Formula  Space group  Functional  Rigidity modulus [GPa]  Elastic modulus [GPa]
B2 Mo1 O4  I4̄2d  r2SCAN+U  97  248